Simulation summary

At the r²SCAN level, Au2Hf2O5 [P4/mbm] shows an energy of formation of -2.28 eV per atom.
At the r²SCAN level, K2Ba10Ca2Ni7O27 [C2] shows an energy of formation of -2.10 eV per atom.
According to r2SCAN+U+rVV10, FeNb2O7 [P-1] has an energy of formation of -2.42 eV per atom.
According to r2SCAN+rVV10, GeSb2Se5 [Pbam] has an energy of formation of -0.15 eV per atom.
At the r²SCAN level, V3SiC2 [P63/mmc] shows an energy of formation of -0.57 eV per atom.
According to r²SCAN, Ga2RuO5 [P2/m] has an energy of formation of -1.72 eV per atom.
According to r2SCAN+rVV10, HfNb2O7 [P-1] has an energy of formation of -3.20 eV per atom.
At the r2SCAN+U level, ScMoO2 [C2/c] shows an energy of formation of -2.59 eV per atom.
According to r2SCAN+rVV10, TiSn3O5 [P2/c] has an energy of formation of -2.06 eV per atom.
At the r²SCAN level, Ba2MoSnAs4 [Pnnm] shows an energy of formation of -0.66 eV per atom.
At the r²SCAN level, TiTa4B6 [Cmmm] shows an energy of formation of -0.94 eV per atom.
At the r2SCAN+rVV10 level, Al2BiP [I-42d] shows an energy of formation of -0.30 eV per atom.
According to OFR2, FeCoP [P-62m] has an energy of formation of -0.50 eV per atom.
At the r²SCAN level, Ba2Al2Te5 [C2/c] shows an energy of formation of -1.25 eV per atom.
According to r²SCAN, Ba2Ge2Bi [C2/m] has an energy of formation of -0.73 eV per atom.
At the r²SCAN level, Cu2CoTiS4 [I-42m] shows an energy of formation of -0.79 eV per atom.